compound, space group, system, method, length of the most stretched Al–N bond at 17.5% shear strain [Å], length of the most stretched Al–N bond at 21% shear strain [Å], length of the most stretched Al–N bond at 24.5% shear strain [Å], length of the most stretched Al–N bond at 28% shear strain [Å], length of the most stretched Al–N bond at 31.5% shear strain [Å]
AlN, P63mc, "wurtzite structure, under a constant hydrostatic pressure of 8 GPa, in shear on (0001) along [1-100], other stresses relaxed, stress and strain counted from the hydrostatic state", DFT (r2SCAN), 1.912, 1.922, 1.929, 1.933, 1.932